| crystal | space group | case | functional | remark | calculated band gap [eV] | lab value |
|---|---|---|---|---|---|---|
| SnGe$_4$Si | Imm2, #44 | - | QSGW | doubtful | 0.83 | - |
| TaWIr6 | P4/mmm | - | mBEEF | - | 0.00 | - |
| Cd8Al | I4/mmm | - | HSE03 | - | 0.00 | - |
| Ga$_6$PAs$_4$Sb | P3m1, #156 | - | r²SCAN+D3(BJ) | doubtful: the gap is so narrow that the bands may be crossed or inverted | 0.04 | - |
| CsHSe | P$\bar{1}$, #2 | - | DD-RSH-CAM | - | 5.31 | - |
| InGa$_4$N$_5$ | Imm2, #44 | - | LC-ωPBE | - | 7.39 | In0.20Ga0.80N (alloy, P63mc): band gap 2.4 eV (film, 298 K, n-type, corrected for Fermi energy using interpolated electron mass, resonant Raman scattering) |
| Zn | C2/m, #12 | - | PBEsol | - | 0.00 | Zn (P63/mmc): band gap 0 eV (a metal, no gap) |
| CdHgZn5S7 | R3m | - | PBEsol | - | 0.90 | - |
| NbV$_2$Rh$_3$ | P4/mmm, #123 | - | SCAN | - | 0.00 | - |
| Mo$_2$CrMn$_3$ | R$\bar{3}$m, #166 | ε$_{biax}$ = -0.5% in the (0001) plane | HSE06 | - | 0.00 | - |
| H2AlCl5 | P1 | - | GW (G0W0@r²SCAN) | - | 8.86 | - |
| InBSb$_2$ | R3m, #160 | - | HSE06 | - | 0.00 | - |